- monoclinic NiTlS (P21/c): r2SCAN+rVV10 volume-normalized absorption cross section of a small nanosphere in water (400–700 nm) 17 μm²/μm³, volume-normalized absorption cross section of a small nanosphere in water (700–1350 nm) 5.0 μm²/μm³
- orthorhombic Yb2PbSe4 (Pnma): r2SCAN+rVV10 modulus of the Yb atomic spin moment with SO coupling 0.57 μB
- orthorhombic CoLu3 (Pnma): r2SCAN DOS(EF) 0.94 per eV per atom
- orthorhombic RhTaB3 (Cmcm): r2SCAN 5d-projected electron count per Ta site in the occupied bands 3.9, centroid of the occupied Ta 5d PDOS (EF = 0) -4.90 eV, 4d-projected electron count per Rh site in the occupied bands 8.1, centroid of the occupied Rh 4d PDOS (EF = 0) -3.85 eV, 2p-projected electron count per B site in the occupied bands 2.5, centroid of the occupied B 2p PDOS (EF = 0) -6.35 eV
- tetragonal RuNi3La2Si4 (P-4m2): r2SCAN partial DOS of La 5d states at EF per eV and La atom 0.56, partial DOS of La 4f states at EF per eV and La atom 0.056, partial DOS of Ni 3d states at EF per eV and Ni atom 0.29, partial DOS of Ru 4d states at EF per eV and Ru atom 0.58, partial DOS of Si 3p states at EF per eV and Si atom 0.26
- II-Nb2Ni4O9: r2SCAN+U shifted to the HSE06 gap refractive index along the a axis at 589 nm 2.23, refractive index for 589 nm light polarised parallel to the b-axis 2.28, refractive index at 589 nm for light polarized along c 2.29
- Ca2Rh4Sn3 (Cmce): r2SCAN density of states at the Fermi level with spin-orbit coupling 0.40 per eV per atom
- hexagonal Ni2La2Te (P-6m2): r2SCAN+rVV10 ΔEf -0.8 eV/atom
- triclinic CrAl3Ca4SiBO14 (P1): r2SCAN+U electron DOS effective mass 7.8 mₑ, effective density of states at the conduction band edge at room temperature 5.4e+20 cm^-3, separation between the lowest conduction band and the next one of the same spin 0.25 eV, separation between the spin-up and spin-down conduction band minima 0.91 eV, effective mass of holes 13 mₑ, hole DOS mass mdh 8.1 mₑ
- hexagonal Rh9Hf3Y3Si2 (P-62m): r2SCAN incompressibility 171 GPa
- Na2Y(CO3)F3 (Pbca): r2SCAN theoretical direct band gap 6.15 eV
- orthorhombic VRb2O2F3 (Pnma): r2SCAN nearest-neighbour V–O distance 1.63 Å, nearest-neighbour V–F distance 1.86 Å, nearest-neighbour Rb–F distance 2.75 Å
- hexagonal Lu5Ge3 (P63/mcm): r2SCAN Vzz at the Ge nucleus 7.16 ×10²¹ V/m², asymmetry parameter of the electric field gradient at Ge 0.18, magnitude of CQ(Ge) 33.9 MHz, highest Ge NQR frequency 5.64 MHz
- monoclinic Bi2Sr4O9 (P21/c): r2SCAN + spin-orbit coupling spin splitting ΔEVB 0.00 meV, k-linear spin-splitting coefficient of the valence band 0.00 eV Å, energy separation of the spin-split conduction bands 0.00 meV, spin-splitting parameter α of the conduction band 0.00 eV Å
- tetragonal NbTiHf2O (P4/mmm): r2SCAN imaginary part of the interband dielectric function at 0.5 eV 58, imaginary part of the interband dielectric function at 0.75 eV 40, imaginary part of the interband dielectric function at 1 eV 38, imaginary part of the interband dielectric function at 1.25 eV 33, imaginary part of the interband dielectric function at 1.5 eV 31, imaginary part of the interband dielectric function at 2 eV 19
- hexagonal SnCuDy (P63/mmc): r2SCAN hyperbolic spectral bandwidth Δ(ħω) 0.18 eV, mean imaginary dielectric constant ε₂ due to interband transitions at wavelengths of 800 to 2500 nm 29
- monoclinic NaClF6 (C2/m): HSE06 theoretical direct band gap 4.68 eV, theoretical band gap in the presence of spin-orbit coupling 4.59 eV
- tetragonal CsYB4H16 (I41/a): r2SCAN + spin-orbit coupling spin splitting ΔEVB 0.00 meV, k-linear spin-splitting coefficient of the valence band 0.00 eV Å, energy separation of the spin-split conduction bands 0.00 meV, spin-splitting parameter α of the conduction band 0.00 eV Å
- orthorhombic SnSrOTe (Pnma): r2SCAN+rVV10 mean Bader basin volume V_Bader of Sr 18.7 Å3, mean Bader basin volume V_Bader of Sn 26.0 Å3, mean Bader basin volume V_Bader of O 16.0 Å3, mean Bader basin volume V_Bader of Te 42.6 Å3
- tetragonal Bi4Ba10O3 (I4/mmm): r2SCAN+rVV10 imaginary part of the interband dielectric function at 3 eV 8.9, imaginary part of the interband dielectric function at 5 eV 5.6
- orthorhombic Al6PdIr5 (Cmmm): r2SCAN unscreened free-carrier plasma energy ħω_p 3.52 eV, minimum principal-axis bare plasma energy ħω_p,min 2.96 eV, lowest plasmon frequency 21.39 eV, localized surface plasmon resonance quality factor −ε1/ε2 at 633 nm 0.11, absorptance averaged over the solar spectrum in the opaque limit 44 %, light transmittance τv of a 10 nm layer 37 %
- orthorhombic Ru2Mn (Cmcm): r2SCAN average spin moment per Mn atom including induced moments 2.55 μB
- SrThS3 (Pnma): r2SCAN+rVV10 volume 25 Å³/atom
- BaZn2P2 (P-3m1): r2SCAN + spin-orbit coupling SOC-corrected r2SCAN band gap 0.85 eV